According to r2SCAN on HSE06 geometries, vanadium (V, which isn't a vacancy) on Zr's site in monoclinic ZrO2 [P21/c] (charge 0, spin 1/2, about C1 symmetry, nucleus: Zr with 7 O at 2.04 to 2.29 Å, 3.15 Å from the atom with the most spin) (remark: hardly checked against measurements for such a metal; the isotropic part lacks core polarization; in a test radical the isotropic part was over 25% off the all-electron value) has a ⁹¹Zr anisotropic hyperfine coupling constant b (A∥ = a + 2b) of -0.98 MHz.
At the DD-PBE0 on HSE06 geometries level, W on Hf's site next to a vacancy of Hf in HfZrO4 [Pc] (polar orthorhombic phase, Hf and Zr in alternate (001) planes, charge -3, spin 1/2, about C1 symmetry, nucleus: Zr with 7 O at 2.03 to 2.26 Å, 3.42 Å from the atom with the most spin) (remark: hardly checked against measurements for such a metal; the isotropic part lacks core polarization) shows a ⁹¹Zr anisotropic hyperfine coupling constant b (A∥ = a + 2b) of -0.68 MHz.